Computed values

diamond cubic silicon (Fd-3m, No. 227), complex of substitutional antimony and substitutional gold, global-minimum configuration found for each charge state; HSE06 (remark: the spin is unsure); (+/0) CTL above the VBM: 0.29 eV; pressure coefficient of ε(+1/0) − E$_V$: -5 meV/GPa; pressure coefficient of the (+1/0) transition level relative to the conduction band, as depth below the CBM: -13 meV/GPa
borosilicate glass with four B to 15 Si (modelled as Si30B8O72), one CO2 molecule, at one cell's bottleneck, in a ring of 6 Si, 1 B and 7 O atoms, centred 1.88 Å from the nearest atom of the undisturbed glass, closest contact C to O 2.43 Å; transition-state theory on r²SCAN+rVV10 (remark: not checked against measurements; the glass is a bond-switching model; may hold only below about 10^4 Pa; uncertain by an order of magnitude or more; a real film may be far more permeable); log10 permeability coefficient (mol m⁻¹ s⁻¹ Pa⁻¹) for that cell at 25 °C, dilute gas: -33.6